First-principles data

Compound & Space group & Case & Method & Remark & Result \\
\hline
ordered MgBr$_{0.5}$I$_{1.5}$ & Pm, no. 6 & -1.5% axial strain in the [010] direction & LDA & without LO-TO splitting & highest zone-center phonon frequency 282 cm-1 \\
ScNb2B6 & P6/mmm & - & HSEsol & without LO-TO splitting & highest zone-center phonon frequency 857 cm-1 \\
Ag$_{2}$Ba$_{2}$La$_{2}$S$_{5}$Se & Cm, no. 8 & - & LDA & doubtful: it includes the strain energy of another functional's geometry & formation energy -1.68 eV/atom \\
AuIn$_{4}$Sb$_{5}$ & I$\bar{4}$, no. 82 & cell parameters taken from In$_{4}$GaSb$_{5}$ & HSE06 & - & calculated band gap 0.00 eV \\
AlCdSbSe & R3m, no. 160 & - & optB88-vdW & - & elastic Debye temperature 228.8 K \\
ScAgCuIn & F-43m & -1% biaxial strain in the (001) plane & HISS & - & volume 17.8 Å³/atom \\
ordered Si$_{1.5}$Ge$_{0.5}$C & I$\bar{4}$m2, no. 119 & - & PET-MAD-S 1.6 (machine-learned potential) & - & elastic constant C44 115.7 GPa; Poisson's ratio (Hill average) 0.253; Vickers hardness (empirical estimate) 14.58 GPa; longitudinal speed of sound in a polycrystal 8.744 km/s; transverse speed of sound in a polycrystal 5.029 km/s; elastic Debye temperature 705.2 K \\
RhSnZn & F$\bar{4}$3m, no. 216 & - & HSE06 & - & volume 18.7 Å³/atom \\